DFT results

DFT-PBEsol gives Al$_{2}$BiLaO$_{6}$ (I$\bar{4}$2m) an effective mass of electrons of 0.29 mₑ.
DFT-PBE gives Ti$_{2}$ZrHfO$_{8}$ (C2/m) (-2.25% [001] uniaxial strain) a d$_{max}$ from Hf to its first coordination shell of 2.103 Å and an average Poisson strain of 0.802 %.
PW91 gives a sheet of InAsSTe2 (remark: doubtful: the gap is so narrow that the bands may be crossed or inverted) a calculated minimum direct band gap of 0.417 eV.
hybrid DFT (HSE06) predicts that ZrPbO$_{3}$ (P4mm) has a calculated energy gap of 3.14 eV.
rev-vdW-DF2 predicts that BiCuSCl$_{2}$ (Cmcm) has a formation enthalpy of -0.74 eV atom⁻¹.
DFT (r2SCAN) predicts that ordered InP$_{0.75}$Sb$_{0.25}$ (Cm) (remark: without LO-TO splitting) has an ω$_{max}$(Γ) of 323 cm^-1.
WC gives monteponite (CdO) (-0.8% [110] uniaxial strain) a calculated energy gap of 0.00 eV. When CdO (Fm-3m) is measured, the optical gap is 2.3 eV (undoped).
DFT-PBEsol gives ordered GeSe$_{0.25}$S$_{0.75}$ (Pm$\bar{3}$m) a v$_{L}$ (polycrystal) of 5.374 km s⁻¹, an aggregate shear-wave velocity V$_{S}$ of 3.283 km s⁻¹ and a Debye temperature from elastic constants of 400.1 K.
MACE-MPA-0 (machine-learned potential) predicts that Zn$_{4}$CuO$_{5}$ (R3m) has a volume of 12.3 Å3/atom.
DFT-PBE predicts that GaTlMg$_{10}$ (C2) ((001) in-plane biaxial strain of -1.5%) has a unit cell dimension a of 10.64 Å, a unit-cell edge length b of 5.429 Å, a cell length c of 9.658 Å, a mass density of 3.235 g/cc, a mean distance to the closest neighbouring atom of 3.084 Å and a smallest first-neighbour distance of gallium of 3.052 Å.
DFT-PBEsol predicts that TaNbO5 (P2/m) (+2.4% biaxial strain in the (001) plane) has an effective mass of electrons of 1.26 mₑ.
DFT-PBEsol predicts that RuP$_{2}$ (Pnnm) (cell parameters taken from FeP$_{2}$) has a G$_{H}$ of 180.3 GPa, an isotropic Young's modulus in the Voigt–Reuss–Hill (VRH) scheme of 468.6 GPa, a Hill-averaged Poisson ratio of 0.299, a v$_{L}$ (polycrystal) of 9.258 km s⁻¹, an aggregate shear-wave velocity V$_{S}$ of 4.955 km s⁻¹ and a Debye temperature from elastic constants of 714.1 K.
MACE-MPA-0+D3(BJ) (machine-learned potential) predicts that NaPO$_{3}$ (R$\bar{3}$c) has a lowest Γ-point phonon frequency excluding acoustic modes (imaginary reported as negative) of 86.79 cm^-1.
AM05 gives AlInSc$_{2}$N$_{4}$ (Cm) a harmonic average of the effective mass of holes over crystal directions of 0.475 mₑ.
LAK gives Ge2ZrTiO6 (Fm-3m) a volume of 13.0 Å3/atom.
DFT (LDA) predicts that Tl$_{2}$Zn$_{3}$CrSe$_{4}$ (P$\bar{4}$m2) has a D(E) averaged from about 0.2 eV below to about 0.2 eV above E$_{F}$ of 0.439 states/eV per atom, a spin polarization near the Fermi level of -6.50 % and a max. atomic spin moment m$_{s}$ of 3.296 Bohr magnetons.